Q: What does r²SCAN give for V_O with added F near the a-SiO₂/a-InGaZnO₄ interface (in the amorphous InGaZnO₄, 1.2 Å away from interface 2) (remark: one site in one model; not checked against measurements)?
A: The E_b (positive if bound) vs. interstitial F 5.1 Å into amorphous InGaZnO₄, E_F at the conduction band minimum of amorphous InGaZnO₄ is 1.88 eV.